DFT results

We ran r²SCAN on a Ga atom (with a share of the trapped electrons; neighbours O at 1.86, 1.87 and 1.94 Å; nearest metal Ga at 2.41 Å; 3.94 Å from the defect) at interstitial H (charge -1; as a hydroxyl; nearest metals Ga at 2.4 Å, Ga at 2.5 Å, Ga at 2.6 Å, Ga at 3.1 Å and Ga at 3.2 Å) in a-GaZnO (Ga:Zn = 5:1) (remark: such values missed their lab check; a learned potential made the glass; metals trap two of the electrons; includes a lasting rearrangement of the glass) and found that its ⁷¹Ga C_Q is -18.1 MHz and its η_Q is 0.33. When a Ga atom (bonded to 4 O at 1.86 to 1.89 Å) in amorphous In-Ga oxide (In:Ga = 1:5) (defect-free, quenched sample 3) is calculated with r²SCAN (remark: such values missed their lab check; a learned potential made the glass), the ⁷¹Ga C_Q is 21.3 MHz and the η_Q is 0.22.